DFT results

baddeleyite-type hafnium(IV) oxide, Mo-on-Hf substitution, charge +1, spin 1/2, about C1 symmetry, nucleus: Mo with 7 O at 1.89 to 2.26 Å, part of the defect and with the most spin; hybrid DFT (HSE06) (remark: transition-metal guests' couplings missed their lab check; the orbital term is left out, and may be large); smallest-magnitude principal component of the molybdenum-95 hyperfine interaction 14.8 MHz; middle-magnitude principal component of the molybdenum-95 hyperfine interaction 108 MHz; ⁹⁵Mo hyperfine A-tensor eigenvalue with the largest absolute value 138 MHz; core-polarization contribution to the isotropic ⁹⁵Mo hyperfine constant 19.6 MHz
SiCl2CH3 adsorbed on Si-terminated tetragonal MoSi2(112); r2SCAN+rVV10//rev-vdW-DF2 (remark: the same calculation in rev-vdW-DF2 missed its lab check; some starts fell apart, so it may be short-lived); formation energy referenced to gas-phase CH$_4$, SiH$_4$, HCl and H$_2$ -2.70 eV